{"formula": "hydroxyl-covered (-111) face of monoclinic-phase HfO2 with 2.3 singly coordinated and 2.3 bridging OH species per nm²", "case": "reaction [C6H6N]* + Ru(EtCp)2 → EtCp* + [C6H6N]Ru(EtCp) (Ru(EtCp)2 = bis(ethylcyclopentadienyl)ruthenium) at a full inhibitor layer of aniline (bound by aniline + OH* → C6H6N* + H2O; 4.6 per nm²), less one molecule per cell,, surface cell area 1.31 nm², p = 10 Pa", "xc": "transition-state theory on ωB97M-V//r²SCAN+rVV10", "remark": "not checked against measurements; from a constrained structure, not a true saddle; the final products' energy is unknown; with estimated vibrations", "log10 of net reaction events per site per second at 150 °C, disregarding competing reactions": -68.1, "log10 of net reaction events per site per second at 250 °C, disregarding competing reactions": -55.4, "log10 of net reaction events per site per second at 350 °C, disregarding competing reactions": -46.6}
{"formula": "pristine Cu(111)", "case": "bis(ethylcyclopentadienyl)ruthenium adsorbed on a full inhibitor layer of thiophene (bound by thiophene → C4H3S* + ½ H2; 4.7 per nm²), less one molecule per cell,, surface cell area 1.48 nm², p = 10 Pa", "xc": "transition-state theory on r²SCAN+rVV10", "remark": "not checked against measurements; with estimated vibrations", "log10 of the equilibrium fractional coverage by the intact molecule at 250 °C, ignoring reactions": -6.0}
{"formula": "pristine Ru(0001)", "case": "hydridodimethylaluminium adsorbed, surface cell area 1.01 nm², p = 10 Pa", "xc": "transition-state theory on r²SCAN+rVV10", "log10 of the equilibrium fractional coverage by the intact molecule at 250 °C, ignoring reactions": 0.0}
{"formula": "clean TiSi2(001) with the C54 structure", "case": "reaction MoCl5 → MoCl4* + Cl* at a full inhibitor layer of ethanol (bound by EtOH → C2H5O* + H*; 5.1 per nm²), surface cell area 1.57 nm²", "xc": "optB88-vdW//r²SCAN+rVV10", "remark": "not checked against measurements; the inhibitors move aside, over an unknown barrier; the slab has a lower form; the top may be a constrained point on the way into the layer", "transition-state energy relative to the separated reactants [eV]": -0.87, "shift of the transition-state energy by the inhibitor, inhibited less uninhibited surface, each at its best site [eV]": 5.93}
{"formula": "clean (100) surface of TiN", "case": "reaction RuO4 → RuO3* + O* at a full inhibitor layer of (dimethylamino)dimethyl(octyl)silane (bound by SiMe2(nOct)(NMe2) → SiC12H28N* + ½ H2; 1.1 per nm²), surface cell area 1.78 nm², p = 10 Pa", "xc": "transition-state theory on r²SCAN+rVV10", "remark": "not checked against measurements; from a constrained structure, not a true saddle; other bonds change too; with estimated vibrations", "log10 of net reaction events per site per second at 150 °C, disregarding competing reactions": 4.3, "log10 of net reaction events per site per second at 250 °C, disregarding competing reactions": 4.3, "log10 of net reaction events per site per second at 350 °C, disregarding competing reactions": 4.2}
{"formula": "molybdenum (110) surface with an ordered (2×1) oxygen adlayer in three-fold hollows at half-monolayer coverage", "case": "reaction Ru(EtCp)2 → C14H17Ru* + H* (by C-H scission, on the surface's metal atoms; Ru(EtCp)2 = bis(ethylcyclopentadienyl)ruthenium) at a full inhibitor layer of butanethiol (bound by BuSH → C4H9S* + ½ H2; 5.0 per nm²), surface cell area 1.82 nm², p = 10 Pa", "xc": "transition-state theory on rev-vdW-DF2//r²SCAN+rVV10", "remark": "not checked against measurements; a structure isn't fully relaxed; from a constrained structure, not a true saddle; the final products' energy is unknown; with estimated vibrations", "log10 of net reaction events per site per second at 150 °C, disregarding competing reactions": -41.7, "log10 of net reaction events per site per second at 250 °C, disregarding competing reactions": -33.9, "log10 of net reaction events per site per second at 350 °C, disregarding competing reactions": -28.6}
{"formula": "AlN(0001), with NH2 on three in four of the top Al atoms and NH3 on the rest, carrying the product of N-H* + Ru(cymene)(chd) → N-Ru(cymene)(chd·H)*", "case": "reaction Ru(cymene)(chd·H)* + H2 → Ru(chd·H)(H2)* + cymene (with the co-reactant's H-H bond parted), surface cell area 1.00 nm², p = 10 Pa", "xc": "transition-state theory on HSE06-D3(BJ)//r²SCAN+rVV10", "remark": "not checked against measurements; the polar slab has an unscreened field; the precursor's own reaction is doubtful; the reference surface relaxed to a lower form", "Arrhenius activation energy for desorption of the gaseous product at 250 °C [eV]": 0.68, "log10 of the rate coefficient for desorption of the gaseous product in s⁻¹ at 250 °C": 10.8}
{"formula": "bare W(110)", "case": "Mo(CO)6 adsorbed on a full inhibitor layer of aniline (bound by aniline → C6H6N* + ½ H2; 2.7 per nm²), less one molecule per cell,, 1.48 nm² cell, gas at 10 Pa", "xc": "transition-state theory on optB88-vdW//r²SCAN+rVV10", "remark": "not checked against measurements; with estimated vibrations", "log10 of the equilibrium fractional coverage by the intact molecule at 250 °C, ignoring reactions": -8.7}
{"formula": "wurtzite CoO(0001) with 5.7 bridging OH per nm² (a model of cobalt's native oxide), carrying the product of MoOF4 → MoOF3* + F*", "case": "reaction MoOF3* + H2 → MoHOF2* + HF, surface cell area 1.40 nm²", "xc": "optB88-vdW//r²SCAN+rVV10", "remark": "not checked against measurements; a lower path may exist; a spin crossing wasn't calculated; the precursor's own reaction is doubtful; the products lie above the transition state; the saddle covers only part of the step; this method nearly closes the oxide's gap", "transition-state energy relative to the adsorbed state [eV]": 1.05, "transition-state energy relative to the separated reactants [eV]": 0.94}
{"formula": "a-SiO2 (4.1 OH/nm²)", "case": "(tert-butylimido)tris(dimethylamido)tantalum adsorbed on a full inhibitor layer of (dimethylamino)trimethylsilane (bound by SiMe3(NMe2) + H* → SiC3H9* + C2H7N; 2.8 per nm²), less one molecule per cell,, surface cell area 1.45 nm²", "xc": "HSE06-D3(BJ)//r²SCAN+rVV10", "remark": "not checked against measurements; one patch of a glass that a learned potential made; the slab has a lower form", "energy of molecular adsorption, with negative values meaning bound [eV]": -0.89}
{"formula": "hydroxylated ZrO2(-111) in the monoclinic phase, with 4.5 bridging OH/nm²", "case": "MoCl5 adsorbed on a full inhibitor layer of butylphosphonic acid (bound by BuPO3H2 + OH* → PC4H10O3* + H2O; 4.5 per nm²), surface cell area 1.33 nm²", "xc": "optB88-vdW//r²SCAN+rVV10", "remark": "not checked against measurements; the reference layer relaxed to a lower form", "energy of molecular adsorption, with negative values meaning bound [eV]": -0.86}
{"formula": "bare W-terminated (0001) surface of WC", "case": "reaction [C6H6N]* + Ru(tmm)(CO)3 → [C6H6N]Ru(tmm)(CO)2* + CO (Ru(tmm)(CO)3 = tricarbonyl(trimethylenemethane)ruthenium) at a full inhibitor layer of aniline (bound by aniline → C6H6N* + ½ H2; 3.4 per nm²), less one molecule per cell,, surface cell area 0.88 nm²", "xc": "r²SCAN+rVV10", "remark": "not checked against measurements; the layer has a lower form", "E(adsorbed products) − E(separated reactants) [eV]": -1.85, "reaction energy including product desorption, relative to the separated reactants [eV]": 0.66}